DFT results

1. Au8Zn2Al3 in Cmmm: DFT-r2SCAN average QTAIM atomic volume of Au 23.3 Å³, average QTAIM atomic volume of Zn 11.7 Å³, average QTAIM atomic volume of Al 6.2 Å³
2. NiMo2VP4 in P-3m1, trigonal: DFT-r2SCAN shear modulus 122 GPa, E 298 GPa, Poisson's ratio σ 0.22, density ρ 6.42 g/cm³, bulk modulus B 172 GPa, universal anisotropy index A^U 0.54